formula, symmetry, case, functional, result
tetragonal MgCd₂Hg₂Se₅, I4̄m2, "(100) surface, 6.5 Å thick", mTASK, calculated band gap 1.87 eV
orthorhombic Nb₂VNi, Ama2, -, DFT-PBEsol, volume per atom 14.7 Å^3/atom